DFT results

With WC, we obtain for CuHfP2 (P4/nmm) a cell volume per atom of 15 Å³ per atom.